NaCu2HgCl6 (space group C2/c) was studied in r2SCAN+U+rVV10, where its density of states at the Fermi level equals 0.23 per eV per atom. Hf3FeC (space group Cmcm, No. 63) was studied in r2SCAN, where its density of states at the Fermi level equals 0.64 per eV per atom. Zr2B (space group R3m, No. 160) was studied in r2SCAN, where its density of states at the Fermi level equals 0.59 per eV per atom. Ba3GaO (space group Pm-3m, No. 221) was studied in r2SCAN+rVV10, where its density of states at the Fermi level equals 0.70 per eV per atom. Within r2SCAN, YMg4Cu2 (space group Cmmm, No. 65) is found to have a density of states at the Fermi level of 0.49 per eV per atom. Within r2SCAN, Y3Pt4In2 (space group C2/m, No. 12) is found to have a density of states at the Fermi level of 0.53 per eV per atom. Sr4Au2Zn (space group R-3m, No. 166) was studied in r2SCAN, where its density of states at the Fermi level equals 0.92 per eV per atom. SrMgGaGe2 (space group I-4m2, No. 119) was studied in r2SCAN, where its density of states at the Fermi level equals 0.33 per eV per atom.